Computed values

crystal & symmetry & theory & principal component of the electric field gradient at the lithium site [×10²¹ V/m²] & asymmetry parameter η of the Li EFG tensor & size of the Li NMR quadrupolar coupling CQ [MHz] & highest Li NQR frequency [MHz] & principal component of the electric field gradient at the vanadium site [×10²¹ V/m²] & asymmetry parameter η of the V EFG tensor \\
\hline
LiVO(PO4) & Pnma & r2SCAN+U & -0.113 & 0.20 & 0.109 & 0.055 & 7.19 & 0.16 \\